Computed values

Task: estimate the DFT-LDA result for tetragonal VCuAs in P4/nmm.
Answer: theoretical band gap 0.00 eV

Q: What does mTASK give for rhombohedral Ga3BAs4 in R3m?
A: The theoretical band gap is 0.57 eV.

Task: estimate the MS1 result for hexagonal Mg2Cu in P6_3/mmc (fixed Mg2Pd cell).
Answer: theoretical band gap 0.00 eV
In the lab, unstrained Mg2Cu (Fddd) shows a band gap of 0 eV (metallic, no gap).

Task: estimate the HSE result for orthorhombic CrAl2Ga2 in Fmmm.
Answer: theoretical band gap 0.00 eV

Q: What does r2SCAN+rVV10 give for SnPt2S4Se2 in P3m1?
A: The theoretical band gap is 0.72 eV.

Task: estimate the optB88-vdW result for hexagonal Ti3Ir2NiAl3 in P-62m (biaxially strained by +4.5% in the (0001) plane).
Answer: theoretical band gap 0.00 eV

Task: estimate the DD-PBE0 result for monoclinic K2HfF4Br2 in C2/m.
Answer: theoretical band gap 8.87 eV

Q: What does GW (G0W0 from r2SCAN) give for cubic SrZrF6 in Fm-3m?
A: The theoretical band gap is 10.91 eV.

Q: What does mTASK give for hexagonal ScSeH in P-6m2 (fixed ScSH cell)?
A: The theoretical band gap is 1.74 eV.

Task: estimate the r2SCAN0 result for rhombohedral TlBiF6 in R-3m.
Answer: theoretical band gap 4.05 eV

Q: What does DD-r2SCANH give for MgGa2SnO6 in R3?
A: The theoretical band gap is 5.58 eV.

Q: What does rev-vdW-DF2 give for tetragonal Hf2Pd3Ag in P4mm?
A: The theoretical band gap is 0.00 eV.

Q: What does HSE06+D3(BJ) give for trigonal In5GaSe3S3 in P3m1 (biaxially strained by +1.5% in the (0001) plane)?
A: The theoretical band gap is 1.06 eV.

Q: What does evGW0@r2SCAN give for rhombohedral GaAl4Sb3As2 in R3m?
A: The theoretical band gap is 1.01 eV.

Task: estimate the HSE result for K2PtSb2 in Cmcm.
Answer: theoretical band gap 1.12 eV

Q: What does HSE give for tetragonal In2GaP3 in I-4m2 (biaxially strained by -0.75% in the (001) plane)?
A: The theoretical band gap is 1.66 eV.